First-principles data

- AuI$_3$Tl (C2/m): r2SCAN+rVV10 shifted to the HSE06 gap lowest photon energy with direct absorption coefficient α$_{dir}$ ≥ 10 μm⁻¹ 1.26 eV